r²SCAN gives tetragonal NbFePd14 in P4/mmm a density of states within about 0.4 eV of the Fermi level of 0.919 states/eV per atom, a spin polarisation near the Fermi level of -13.02 % and a largest spin moment on one atom of 3.609 μB.

AM05 predicts that cubic Fe3Si in Fm-3m has a density of states within about 0.4 eV of the Fermi level of 0.928 states/eV per atom, a spin polarisation near the Fermi level of 12.46 % and a largest spin moment on one atom of 2.462 μB. When Fe3Si (Fm-3m) is measured, the ordered moment is 2.2 μB (DO3, for Fe, B site).

GGA-PBEsol gives cubic Hf4Ir3RhAs4 in P-43m an energy of formation of -0.92 eV/atom.

GGA-PBEsol predicts that a europium atom occupying a barium lattice site (Eu_Ba) in hexagonal perovskite BaNiO3 (substitution level 1/6) has a lattice constant a of 5.524 Å, a lattice constant c of 4.808 Å and a change in volume per atom of -1.563 %.

BEEF-vdW gives the (010) surface of AgZnInSe3 in Cm (4.1 Å film) an electron affinity of 4.19 eV.

v2-sregTM gives a neutral nickel vacancy (V_Ni) in cubic NbCo4Ni in F-43m (24-atom supercell) a density of states within about 0.4 eV of the Fermi level of 1.146 states/eV per atom, a spin polarisation near the Fermi level of -54.12 %, a net spin moment of the cell of 19.99 μB and a largest spin moment on one atom of 1.420 μB.

GGA-PBEsol predicts that a (001) film of CoNi2 (about 12 Å thick ({111} on the underlying cubic axes), with Pt for the outermost Ni) has a mean distance to the nearest neighbour of 2.433 Å, a height between the outermost atoms of 10.39 Å and a distance from a replaced site to the nearest atom of the rest of the film of 2.447 Å.

GGA-PBEsol predicts that tetragonal FePt2 in I4/mmm has a volume of 14.0 Å³/atom.

HSE gives a silicon atom occupying a selenium lattice site (Si_Se) (3-fold site) in monoclinic Bi2Se3O10 in C2/c (substitution level 1/6) a calculated widest gap near the Fermi level of 5.049 eV and a calculated gap between filled and empty levels of 5.049 eV.

GGA-PBEsol gives orthorhombic Be4ZnCd3S2Te6 in Fmm2 a mean electron mass of 0.19 m_e.

r²SCAN predicts that a gallium atom occupying an arsenic lattice site (Ga_As) in monoclinic Y4SbAsSe2 in P2/m (substitution level 1/4) has a density of states within about 0.4 eV of the Fermi level of 0.309 states/eV per atom.

GFN1-xTB (tight binding) predicts that monoclinic Ag3Br4Cl in Cm (remark: doubtful: it relaxed to a cell whose proportions differ from the given one's by over 8%) has a volume of 27.9 Å³/atom.

DD-r²SCANH predicts that K3CuC4N4 in R3c has a calculated widest gap near the Fermi level of 7.888 eV and a calculated gap between filled and empty levels of 7.888 eV.

OFR2 predicts that rhombohedral La3CoBi in R-3m has a density of states within about 0.4 eV of the Fermi level of 0.925 states/eV per atom.

r²SCAN+D3(BJ)-ATM predicts that cubic MgLa2Zn in Fm-3m has a calculated band gap of 0.00 eV.

HSE gives a sulfur atom occupying a chlorine lattice site (S_Cl) in trigonal Rb2KRhCl6 in P-3m1 (substitution level 1/18) a calculated widest gap near the Fermi level of 1.706 eV, a calculated gap between filled and empty levels of 1.706 eV, a net spin moment of the cell of 1 μB and a largest spin moment on one atom of 0.520 μB.

GGA-PBEsol gives the (100) surface of Hf2Sn in I4/mcm (13.6 Å film) a surface energy of 2.10 J/m2.

GGA-PBEsol gives a neutral oxygen vacancy (V_O) (next to 1 In, 1 Ir and 1 Sc) in orthorhombic Sc2IrInO8 in Cmmm (24-atom supercell) a density of states within about 0.4 eV of the Fermi level of 0.472 states/eV per atom.

WC predicts that a bismuth atom occupying a germanium lattice site (Bi_Ge) in orthorhombic Ag2GeS3 in Cmc21 (substitution level 1/6) (remark: doubtful: it includes the strain energy of another functional's geometry) has a substitution energy of 0.97 eV.

PET-OMat-S (machine-learned potential) gives V6TeSe in Pm-3 a bulk modulus of 153 GPa.

GGA-PBEsol gives the (001) surface of MgYGe in I4/mmm (7.6 Å film) a surface energy of 0.99 J/m2.

r²SCAN predicts that the (110) tetragonal Ta2Ru3IrAl2 surface in P4mm (film 6.5 angstroms in thickness) has a mean distance to the nearest neighbour of 2.604 Å, a distance between the film's outermost nuclei of 4.646 Å and a shortest distance between two atoms of 2.530 Å.

optB86b-vdW gives a neutral lanthanum vacancy (V_La) in orthorhombic LaNi4Si in Cmmm (36-atom supercell) a density of states within about 0.4 eV of the Fermi level of 0.666 states/eV per atom.

DFT-LDA predicts that the (110) surface of TaRh2Al in P4/mmm (6.1 Å film) (remark: doubtful: it includes the strain energy of another functional's geometry) has a surface energy of 2.88 J/m2.

HSE gives orthorhombic Rh5Sn in Cmmm (remark: doubtful: it includes the strain energy of another functional's geometry) an energy of formation of -0.25 eV/atom.

optB88-vdW predicts that the (110) cubic PtCuAl surface in F-43m (film 4.1 angstroms in thickness) has a density of states within about 0.2 eV of the Fermi level of 0.393 states/eV per atom.

GGA-PBEsol gives Ga substituting for Ge in Hf3Zr2Ge3 in P63/mcm (1 in 12) a substitution energy of 0.63 eV.

HSE gives a neutral Rb vacancy in RbSnCl3 in R-3 (30-atom cell) a calculated widest gap near the Fermi level of 3.889 eV, a calculated gap between filled and empty levels of 0.124 eV, a net spin moment of the cell of 1 μB and a largest spin moment on one atom of 0.140 μB.

r²SCANh predicts that orthorhombic K2PdSe2 in Cmc21 has a calculated band gap of 1.85 eV.

HSE predicts that the (100) surface of Sr2TiO3F2 in P4/nmm (3.8 Å film) has an ionization energy of 7.02 eV.

HSE predicts that the (11-20) hexagonal MgHf4InN2 surface in P-6m2 (film 8.0 angstroms in thickness) has a density of states within about 0.2 eV of the Fermi level of 0.430 states/eV per atom.

GGA-PBEsol predicts that the (10-10) hexagonal Ti2FeAl3 surface in P63/mmc (film 4.4 angstroms in thickness) has a mean distance to the nearest neighbour of 2.467 Å, a distance between the film's outermost nuclei of 2.919 Å and a shortest distance between two atoms of 2.444 Å.